According to DFT-PBEsol, orthorhombic Al2CuRu (space group Imm2, orthorhombic) has a formation energy from the elements of -0.32 eV per atom.